Simulation summary

SevenNet-l3i5 (machine-learned potential) run on orthorhombic YGe3 [#63], +2% biaxial strain parallel to (100) finished: strain energy per atom = 5.478 meV per atom, direction-averaged in-plane stress σ_ip (positive for tension) = 2.049 GPa
MACE-MPA-0 (machine-learned potential) run on tetragonal TaPt2Ni [#119] finished: lowest q = 0 optical phonon frequency ν_opt (minus sign if imaginary) = 105.2 cm⁻¹
PBEsol run on orthorhombic CaAlNO [#29] finished: effective mass of electrons = 0.36 m0
PET-OMat-S (machine-learned potential) run on triclinic Ti2FePtNi4Pd4 [#1] finished: Hill shear modulus = 82.18 GPa, VRH-averaged elastic modulus E = 214.2 GPa, Poisson's ratio from the Hill-averaged bulk and shear moduli = 0.303, polycrystalline longitudinal sound velocity = 5.320 km/s, isotropic aggregate V_S = 2.828 km/s, elastic Debye temperature θ_D = 394.5 K